Task: estimate the r2SCAN result for Fe2CrCSn [P4/mmm] (biaxially strained by +2% in the (001) plane) (remark: doubtful).
Answer: volume 12.8 Å^3/atom

Task: estimate the r2SCAN result for FePt5 [P4/mmm] (remark: doubtful).
Answer: volume 14.9 Å^3/atom